aqueous [Al(H2NSO3)(H2O)5]²⁺, octahedral, singlet, ligand bound by 1 sulfuryl O; ligand, in any protonation state: sulfamate by B3LYP-D4/C-PCM with 12 explicit outer waters -> mean bond length from Al to the ligand's sulfuryl O 1.917 Å, mean Al–O(water) bond distance 1.903 Å, count of donated hydrogen bonds to outer-sphere water 9, number of H-bonds accepted from outer-shell waters 1